According to r2SCAN, V2FePt9 (space group P4/mmm) has an electronic density of states at the Fermi level N(E$_{F}$) of 0.71 per eV per atom.